| Compound | System | Theory | Remark | Result |
|---|---|---|---|---|
| Y-doped layered hexagonal AlN (16.7% of cation sites, layers held flat) | pinned to the wurtzite polymorph's (0001) surface mesh, biaxial in-plane strain of +3%, cation disorder from a single Al₄₀Y₈N₄₈ SQS | r2SCAN | not checked against measurements | a-axis lattice parameter 3.325 Å; unit-cell parameter c 4.497 Å |
| layered hexagonal (held flat) GaN with Mg on 6.25% of the cation sites and compensating vacancies on 2.08% of the N sites | stress-free, one quasi-random Ga45Mg3N47 cell | LDA | not checked against measurements | a-axis lattice parameter 3.310 Å; unit-cell parameter c 4.596 Å |
| polar orthorhombic (Pca21) HfO2 with Sr on 3.12% of the cation sites and compensating vacancies on 1.56% of the O sites | (111) film at 0% biaxial strain, one quasi-random Hf31SrO63 cell | LDA | not checked against measurements | a-axis lattice parameter 5.193 Å; b-axis length 4.983 Å; unit-cell parameter c 5.019 Å |
| Hf₀.₅Zr₀.₅O₂, polar orthorhombic Pca21 structure, O sublattice 3.12% vacant with no charge compensation | unstressed, disorder represented by a single Hf₁₆Zr₁₆O₆₂ quasirandom cell | r2SCAN | not checked against measurements | a-axis lattice parameter 5.261 Å; b-axis length 5.052 Å; unit-cell parameter c 5.060 Å |